Simulation summary

Task: estimate the PBE result for MoSi2-type HfPd2.
Answer: ΔHf -0.79 eV atom⁻¹